Relaxed structures from a DFT study of these cases:
- MoOCl4 adsorbed on amorphous SiO2 with 4.1 F per nm²
- the reaction F* + MoOCl4 → Cl* + MoOFCl3 on amorphous SiO2 with 4.1 F per nm²
- the reaction MoOCl4 → MoOCl3* + Cl* (opening one of the surface's Si-O bonds) on amorphous SiO2 with 4.1 F per nm²
- the reaction MoOCl4 → MoOCl4* (with its Mo=O added across a bond of the surface's Si, which opens) on amorphous SiO2 with 4.1 F per nm²
- the reaction F* + MoOCl4 → MoOFCl4* (bound by one of its O in the place of that F) on amorphous SiO2 with 4.1 F per nm²
- the reaction MoOCl4 → MoOCl3* + Cl* on amorphous SiO2 with 4.1 F per nm²

They can include metastable forms and reference structures, such as a clean host or a free molecule. Learned potentials proposed many of the starting structures, and made any amorphous part.

A slab (Cl4F6H6MoO55Si29), relaxed in r2SCAN+rVV10 with the first 34 atoms held:
101
Lattice="12.0481 0 0 -0.1842 12.0409 0 0 0 30" pbc="T T F"
H 6.495 8.504 6
H 1.397 2.37 6.221
H 5.891 4.253 6.189
H 11.44 11.547 6.236
O 0.269 11.59 6.618
O 0.771 2.226 6.933
O 8.161 3.645 7.092
H 10.634 4.226 7.212
Si 6.606 3.958 7.436
Si 6.571 8.685 7.449
Si 0.771 0.764 7.654
O 7.192 10.182 7.744
H 2.94 4.14 7.884
Si 9.444 3.98 8.027
O 5.941 2.668 8.148
O 7.549 7.546 8.092
O 5.076 8.57 8.086
O 2.237 0.405 8.21
O 6.488 5.182 8.481
O 9.145 0.083 8.704
O 11.695 0.874 8.784
O 9.067 5.368 8.81
O 3.884 10.753 8.875
O 9.703 2.679 8.951
Si 7.654 6.183 8.968
Si 7.948 10.878 9
Si 3.326 0.06 9.346
Si 10.2 1.178 9.301
Si 4.285 9.267 9.312
O 8.806 9.659 9.647
O 2.968 8.441 9.835
O 6.863 11.426 10.101
O 5.329 9.28 10.562
O 2.308 11.819 10.685
Si 3.003 4.291 9.332
O 2.963 5.883 9.499
O 4.468 1.167 9.66
Si 5.358 2.519 9.663
O 4.382 3.755 9.986
O 1.801 3.554 10.132
O 7.302 6.454 10.519
Si 2.837 7.034 10.593
O 6.53 2.623 10.794
O 10.347 1.089 10.9
Si 9.181 9.469 11.222
O 1.404 6.845 11.335
O 11.731 3.274 11.546
O 10.665 9.995 11.495
O 4.127 7.044 11.587
O 9.05 3.177 11.745
Si 1.299 3.303 11.655
O 8.999 7.954 11.739
Si 7.105 11.49 11.709
Si 10.458 2.358 11.91
Si 4.967 8.405 11.925
O 7.963 0.864 12.048
Si 7.619 2.438 11.977
Si 7.652 7.078 11.959
Si 1.996 0.287 12.132
O 8.151 10.346 12.1
O 1.953 1.918 12.218
O 0.311 11.805 12.328
O 6.403 7.961 12.521
O 1.703 4.58 12.598
O 5.854 11.356 12.734
Si 1.178 6.111 12.768
Si 11.43 10.584 12.788
O 3.983 9.276 12.864
O 7.957 5.916 13.033
O 0.279 9.335 13.297
O 2.727 11.616 13.265
O 10.726 1.811 13.394
O 11.712 6.097 13.374
O 7.138 2.795 13.485
O 1.935 7.139 13.803
Cl 4.733 4.872 13.931
O 10.391 11.224 13.876
Si 3.348 10.285 13.963
Si 1.14 8.475 14.371
Si 5.897 11.377 14.377
Si 10.291 0.682 14.453
F 9.271 4.235 14.502
Si 8.56 5.644 14.49
Si 7.41 1.897 14.821
O 6.21 0.829 14.943
O 8.765 1.013 14.85
Si 11.274 6.52 14.899
O 9.677 6.735 14.899
O 2.269 9.498 14.891
F 7.102 10.489 14.858
O 4.531 10.764 14.939
O 0.022 7.853 15.376
F 7.439 5.64 15.574
Cl 4.964 7.534 15.606
F 11.177 0.841 15.739
Cl 2.372 3.883 15.75
F 11.627 5.353 15.888
Mo 3.974 5.502 16.001
F 7.355 2.853 16.057
O 5.014 4.801 17.069
Cl 2.478 6.627 17.313

A slab (Cl4F6H6MoO55Si29), relaxed in r2SCAN+rVV10 with the first 34 atoms held:
101
Lattice="12.0481 0 0 -0.1842 12.0409 0 0 0 30" pbc="T T F"
H 6.495 8.504 6
H 1.397 2.37 6.221
H 5.891 4.253 6.189
H 11.44 11.547 6.236
O 0.269 11.59 6.618
O 0.771 2.226 6.933
O 8.161 3.645 7.092
H 10.634 4.226 7.212
Si 6.606 3.958 7.436
Si 6.571 8.685 7.449
Si 0.771 0.764 7.654
O 7.192 10.182 7.744
H 2.94 4.14 7.884
Si 9.444 3.98 8.027
O 5.941 2.668 8.148
O 7.549 7.546 8.092
O 5.076 8.57 8.086
O 2.237 0.405 8.21
O 6.488 5.182 8.481
O 9.145 0.083 8.704
O 11.695 0.874 8.784
O 9.067 5.368 8.81
O 3.884 10.753 8.875
O 9.703 2.679 8.951
Si 7.654 6.183 8.968
Si 7.948 10.878 9
Si 3.326 0.06 9.346
Si 10.2 1.178 9.301
Si 4.285 9.267 9.312
O 8.806 9.659 9.647
O 2.968 8.441 9.835
O 6.863 11.426 10.101
O 5.329 9.28 10.562
O 2.308 11.819 10.685
Si 3.015 4.297 9.329
O 3.014 5.892 9.466
O 4.47 1.164 9.659
Si 5.36 2.515 9.663
O 4.384 3.748 9.99
O 1.805 3.592 10.146
O 7.311 6.449 10.523
Si 2.846 7.024 10.574
O 6.534 2.621 10.792
O 10.348 1.094 10.901
Si 9.18 9.474 11.222
O 1.401 6.791 11.278
O 11.734 3.28 11.543
O 10.661 10.011 11.492
O 4.124 7.044 11.584
O 9.05 3.181 11.748
Si 1.302 3.314 11.663
O 9.004 7.958 11.741
Si 7.103 11.494 11.709
Si 10.461 2.365 11.908
Si 4.968 8.402 11.924
O 7.966 0.866 12.049
Si 7.619 2.439 11.978
Si 7.659 7.079 11.962
Si 1.997 0.29 12.131
O 8.145 10.344 12.1
O 1.957 1.922 12.211
O 0.311 11.813 12.332
O 6.404 7.954 12.518
O 1.7 4.576 12.631
Si 1.177 6.117 12.742
O 5.853 11.369 12.737
Si 11.418 10.599 12.79
O 3.997 9.278 12.87
O 7.975 5.928 13.048
O 0.244 9.349 13.321
O 2.73 11.617 13.26
O 10.73 1.823 13.395
O 11.711 6.105 13.351
O 7.128 2.798 13.484
O 1.928 7.189 13.719
O 10.377 11.24 13.871
Cl 4.674 4.983 13.965
Si 3.35 10.288 13.962
Si 1.138 8.479 14.356
Si 5.896 11.385 14.38
Si 10.289 0.696 14.452
F 9.275 4.211 14.491
Si 8.58 5.627 14.496
O 8.762 1.019 14.844
Si 7.41 1.903 14.82
Si 11.309 6.487 14.895
O 9.708 6.691 14.94
O 2.266 9.501 14.883
F 7.1 10.494 14.859
O 4.529 10.774 14.941
O 6.212 0.835 14.953
O 0.062 7.814 15.383
F 7.443 5.605 15.575
F 11.173 0.85 15.74
Cl 5.057 7.6 15.686
F 11.7 5.293 15.837
F 7.388 2.861 16.057
Mo 4.261 5.492 16.158
O 2.645 5.816 16.276
Cl 4.254 3.233 16.541
Cl 5.132 5.751 18.243

A slab (Cl4F6H6MoO55Si29), relaxed in r2SCAN+rVV10 with the first 34 atoms held:
101
Lattice="12.0481 0 0 -0.1842 12.0409 0 0 0 30" pbc="T T F"
H 6.495 8.504 6
H 1.397 2.37 6.221
H 5.891 4.253 6.189
H 11.44 11.547 6.236
O 0.269 11.59 6.618
O 0.771 2.226 6.933
O 8.161 3.645 7.092
H 10.634 4.226 7.212
Si 6.606 3.958 7.436
Si 6.571 8.685 7.449
Si 0.771 0.764 7.654
O 7.192 10.182 7.744
H 2.94 4.14 7.884
Si 9.444 3.98 8.027
O 5.941 2.668 8.148
O 7.549 7.546 8.092
O 5.076 8.57 8.086
O 2.237 0.405 8.21
O 6.488 5.182 8.481
O 9.145 0.083 8.704
O 11.695 0.874 8.784
O 9.067 5.368 8.81
O 3.884 10.753 8.875
O 9.703 2.679 8.951
Si 7.654 6.183 8.968
Si 7.948 10.878 9
Si 3.326 0.06 9.346
Si 10.2 1.178 9.301
Si 4.285 9.267 9.312
O 8.806 9.659 9.647
O 2.968 8.441 9.835
O 6.863 11.426 10.101
O 5.329 9.28 10.562
O 2.308 11.819 10.685
Si 3.012 4.296 9.329
O 3.009 5.891 9.462
O 4.47 1.164 9.658
Si 5.357 2.516 9.659
O 4.383 3.749 9.988
O 1.807 3.585 10.148
O 7.312 6.456 10.519
Si 2.85 7.021 10.573
O 6.538 2.621 10.776
O 10.348 1.104 10.903
Si 9.182 9.484 11.225
O 1.405 6.789 11.278
O 10.656 10.033 11.52
O 11.741 3.284 11.553
O 4.133 7.03 11.579
Si 1.312 3.31 11.669
O 9.01 7.966 11.737
Si 7.099 11.499 11.709
O 9.042 3.191 11.75
Si 10.456 2.381 11.903
Si 4.975 8.392 11.92
Si 7.609 2.448 11.973
Si 7.67 7.08 11.956
Si 2.006 0.281 12.139
O 7.959 0.874 12.056
O 8.142 10.352 12.1
O 1.963 1.916 12.215
O 0.32 11.812 12.368
O 6.411 7.947 12.519
O 1.721 4.574 12.63
Si 1.181 6.112 12.741
O 5.845 11.366 12.729
Si 11.408 10.613 12.827
O 4.007 9.249 12.881
O 7.995 5.921 13.025
O 2.758 11.593 13.241
O 11.709 6.088 13.337
O 10.707 1.848 13.398
O 0.209 9.355 13.376
O 7.083 2.822 13.463
O 1.921 7.184 13.722
O 10.359 11.278 13.897
Si 3.359 10.267 13.965
Si 10.227 0.732 14.441
Si 1.13 8.469 14.376
Si 5.889 11.392 14.373
Si 8.534 5.667 14.511
F 9.167 4.222 14.58
O 8.712 1.072 14.844
Si 7.342 1.938 14.811
O 6.16 0.853 14.926
Si 11.301 6.461 14.882
O 9.707 6.693 14.93
O 2.279 9.477 14.882
F 7.127 10.55 14.852
O 4.547 10.736 14.942
O 0.071 7.767 15.395
F 7.358 5.77 15.531
F 11.089 0.938 15.758
F 11.68 5.25 15.808
F 7.267 2.891 16.047
Cl 2.098 0.69 16.201
Cl -0.072 10.439 17.142
Cl 0.404 2.822 17.832
Mo 0.523 0.543 17.886
Cl 10.465 0.519 18.785
O 1.468 0.27 19.208

A slab (Cl4F6H6MoO55Si29), relaxed in r2SCAN+rVV10 with the first 34 atoms held:
101
Lattice="12.0481 0 0 -0.1842 12.0409 0 0 0 30" pbc="T T F"
H 6.495 8.504 6
H 1.397 2.37 6.221
H 5.891 4.253 6.189
H 11.44 11.547 6.236
O 0.269 11.59 6.618
O 0.771 2.226 6.933
O 8.161 3.645 7.092
H 10.634 4.226 7.212
Si 6.606 3.958 7.436
Si 6.571 8.685 7.449
Si 0.771 0.764 7.654
O 7.192 10.182 7.744
H 2.94 4.14 7.884
Si 9.444 3.98 8.027
O 5.941 2.668 8.148
O 7.549 7.546 8.092
O 5.076 8.57 8.086
O 2.237 0.405 8.21
O 6.488 5.182 8.481
O 9.145 0.083 8.704
O 11.695 0.874 8.784
O 9.067 5.368 8.81
O 3.884 10.753 8.875
O 9.703 2.679 8.951
Si 7.654 6.183 8.968
Si 7.948 10.878 9
Si 3.326 0.06 9.346
Si 10.2 1.178 9.301
Si 4.285 9.267 9.312
O 8.806 9.659 9.647
O 2.968 8.441 9.835
O 6.863 11.426 10.101
O 5.329 9.28 10.562
O 2.308 11.819 10.685
Si 3.015 4.298 9.33
O 3.017 5.893 9.465
O 4.471 1.164 9.659
Si 5.361 2.515 9.664
O 4.384 3.748 9.99
O 1.805 3.595 10.147
O 7.311 6.449 10.523
Si 2.847 7.024 10.574
O 6.533 2.62 10.793
O 10.348 1.094 10.901
Si 9.181 9.474 11.222
O 1.402 6.788 11.277
O 11.734 3.28 11.542
O 10.662 10.012 11.49
O 4.125 7.044 11.582
O 9.049 3.181 11.75
Si 1.302 3.314 11.664
O 9.005 7.958 11.74
Si 7.104 11.493 11.71
Si 10.461 2.364 11.908
Si 4.968 8.402 11.924
O 7.966 0.865 12.049
Si 7.619 2.438 11.98
Si 7.66 7.079 11.962
Si 1.998 0.291 12.132
O 8.146 10.344 12.099
O 1.957 1.923 12.21
O 0.313 11.812 12.334
O 6.405 7.954 12.519
O 1.698 4.575 12.634
Si 1.177 6.116 12.742
O 5.854 11.366 12.737
Si 11.419 10.598 12.789
O 3.997 9.277 12.87
O 7.978 5.927 13.045
O 0.243 9.346 13.319
O 2.733 11.619 13.26
O 10.732 1.823 13.395
O 11.711 6.105 13.351
O 7.129 2.795 13.487
O 1.929 7.189 13.719
Cl 4.683 4.986 13.933
O 10.378 11.239 13.87
Si 3.351 10.288 13.962
Si 1.138 8.479 14.355
Si 5.899 11.38 14.381
Si 10.293 0.695 14.452
F 9.274 4.212 14.492
Si 8.58 5.628 14.495
O 8.767 1.018 14.846
Si 7.413 1.9 14.823
Si 11.308 6.488 14.895
O 9.707 6.692 14.939
O 2.265 9.503 14.881
F 7.102 10.487 14.858
O 4.53 10.771 14.942
O 6.218 0.829 14.955
O 0.063 7.814 15.383
F 7.44 5.607 15.571
F 11.179 0.849 15.738
Cl 5.026 7.578 15.699
F 11.696 5.293 15.837
F 7.39 2.858 16.059
Mo 4.249 5.452 16.13
O 2.631 5.766 16.252
Cl 4.24 3.186 16.469
Cl 5.125 5.671 18.216

A slab (Cl4F6H6MoO55Si29), relaxed in r2SCAN+rVV10 with the first 34 atoms held:
101
Lattice="12.0481 0 0 -0.1842 12.0409 0 0 0 30" pbc="T T F"
H 6.495 8.504 6
H 1.397 2.37 6.221
H 5.891 4.253 6.189
H 11.44 11.547 6.236
O 0.269 11.59 6.618
O 0.771 2.226 6.933
O 8.161 3.645 7.092
H 10.634 4.226 7.212
Si 6.606 3.958 7.436
Si 6.571 8.685 7.449
Si 0.771 0.764 7.654
O 7.192 10.182 7.744
H 2.94 4.14 7.884
Si 9.444 3.98 8.027
O 5.941 2.668 8.148
O 7.549 7.546 8.092
O 5.076 8.57 8.086
O 2.237 0.405 8.21
O 6.488 5.182 8.481
O 9.145 0.083 8.704
O 11.695 0.874 8.784
O 9.067 5.368 8.81
O 3.884 10.753 8.875
O 9.703 2.679 8.951
Si 7.654 6.183 8.968
Si 7.948 10.878 9
Si 3.326 0.06 9.346
Si 10.2 1.178 9.301
Si 4.285 9.267 9.312
O 8.806 9.659 9.647
O 2.968 8.441 9.835
O 6.863 11.426 10.101
O 5.329 9.28 10.562
O 2.308 11.819 10.685
Si 2.94 4.281 9.341
O 2.955 5.877 9.479
Si 5.321 2.53 9.632
O 4.471 1.158 9.657
O 4.312 3.725 9.99
O 1.725 3.563 10.164
O 7.387 6.438 10.546
O 6.561 2.694 10.649
Si 2.872 7.02 10.591
O 10.283 1.076 10.912
Si 9.287 9.535 11.197
O 1.48 6.763 11.38
O 10.844 9.893 11.401
O 4.19 7.028 11.551
O 11.721 3.139 11.727
Si 1.292 3.24 11.705
O 9.035 8.049 11.75
Si 7.177 11.563 11.7
O 9.015 3.228 11.757
Si 7.527 2.582 11.92
Si 5.012 8.396 11.913
Si 10.358 2.305 11.971
Si 7.725 7.126 11.964
O 8.392 10.573 12.047
O 7.8 1.006 12.133
Si 2.046 0.24 12.164
O 1.987 1.865 12.232
O 0.372 11.716 12.425
O 6.459 7.997 12.49
O 1.758 4.484 12.656
Si 11.711 10.302 12.7
O 5.959 11.24 12.717
Si 1.298 6.034 12.823
O 4.057 9.227 12.901
O 0.742 9.133 12.989
O 8.083 6.093 13.157
O 2.86 11.595 13.24
O 6.815 3.169 13.25
O 11.835 6.064 13.434
O 10.339 1.717 13.482
O 2.14 7.004 13.838
Si 3.486 10.288 13.979
Si 1.398 8.394 14.297
Cl 10.51 10.503 14.338
Si 5.967 11.541 14.327
O 6.031 1.063 14.642
Si 6.809 2.467 14.713
Si 8.346 6.394 14.722
F 10.235 3.888 14.797
Si 9.892 2.347 14.897
Si 11.435 6.556 14.943
O 2.426 9.474 14.905
O 4.688 10.784 14.932
O 9.86 6.801 15.034
F 7.293 10.979 14.953
O 8.324 2.198 15.201
F 7.436 7.576 15.206
O 0.196 7.929 15.276
F 7.946 5.125 15.549
Cl 1.386 0.843 15.709
F 6.016 3.36 15.718
F 11.899 5.503 16.012
O 10.722 1.697 16.108
Mo 11.663 0.433 17.14
Cl 0.408 10.46 17.568
Cl 9.454 11.5 17.577
O -0.019 1.278 18.51

A slab (Cl4F6H6MoO55Si29), relaxed in r2SCAN+rVV10 with the first 34 atoms held:
101
Lattice="12.0481 0 0 -0.1842 12.0409 0 0 0 30" pbc="T T F"
H 6.495 8.504 6
H 1.397 2.37 6.221
H 5.891 4.253 6.189
H 11.44 11.547 6.236
O 0.269 11.59 6.618
O 0.771 2.226 6.933
O 8.161 3.645 7.092
H 10.634 4.226 7.212
Si 6.606 3.958 7.436
Si 6.571 8.685 7.449
Si 0.771 0.764 7.654
O 7.192 10.182 7.744
H 2.94 4.14 7.884
Si 9.444 3.98 8.027
O 5.941 2.668 8.148
O 7.549 7.546 8.092
O 5.076 8.57 8.086
O 2.237 0.405 8.21
O 6.488 5.182 8.481
O 9.145 0.083 8.704
O 11.695 0.874 8.784
O 9.067 5.368 8.81
O 3.884 10.753 8.875
O 9.703 2.679 8.951
Si 7.654 6.183 8.968
Si 7.948 10.878 9
Si 3.326 0.06 9.346
Si 10.2 1.178 9.301
Si 4.285 9.267 9.312
O 8.806 9.659 9.647
O 2.968 8.441 9.835
O 6.863 11.426 10.101
O 5.329 9.28 10.562
O 2.308 11.819 10.685
Si 3.012 4.296 9.329
O 3.01 5.891 9.461
O 4.47 1.164 9.659
Si 5.357 2.516 9.659
O 4.383 3.749 9.988
O 1.807 3.584 10.147
O 7.313 6.455 10.519
Si 2.85 7.021 10.573
O 6.538 2.621 10.775
O 10.348 1.104 10.903
Si 9.182 9.485 11.226
O 1.405 6.788 11.277
O 10.656 10.035 11.521
O 11.741 3.283 11.553
O 4.133 7.03 11.578
Si 1.313 3.309 11.669
O 9.011 7.967 11.736
Si 7.098 11.499 11.71
O 9.042 3.191 11.75
Si 10.456 2.38 11.904
Si 4.976 8.391 11.92
Si 7.609 2.449 11.973
Si 7.671 7.081 11.956
Si 2.007 0.281 12.14
O 7.957 0.875 12.055
O 8.142 10.352 12.1
O 1.964 1.915 12.216
O 0.321 11.812 12.37
O 6.412 7.947 12.518
O 1.722 4.574 12.63
Si 1.18 6.111 12.74
O 5.845 11.366 12.73
Si 11.408 10.613 12.828
O 4.01 9.248 12.882
O 7.996 5.922 13.026
O 2.761 11.591 13.239
O 11.71 6.086 13.337
O 10.707 1.848 13.399
O 0.207 9.354 13.377
O 7.08 2.823 13.461
O 1.921 7.184 13.72
O 10.359 11.278 13.898
Si 3.361 10.266 13.965
Si 10.223 0.732 14.441
Si 1.13 8.468 14.375
Si 5.887 11.393 14.374
Si 8.535 5.668 14.512
F 9.164 4.222 14.582
O 8.707 1.072 14.839
Si 7.339 1.94 14.81
O 6.156 0.855 14.924
Si 11.303 6.46 14.882
O 9.708 6.692 14.931
O 2.279 9.476 14.88
F 7.126 10.553 14.854
O 4.546 10.737 14.944
O 0.072 7.766 15.395
F 7.357 5.774 15.531
F 11.075 0.942 15.764
F 11.681 5.248 15.808
F 7.265 2.893 16.045
Cl 2.081 0.715 16.154
Cl -0.058 10.446 17.131
Cl 0.411 2.832 17.83
Mo 0.537 0.553 17.866
Cl 10.491 0.52 18.79
O 1.508 0.279 19.169
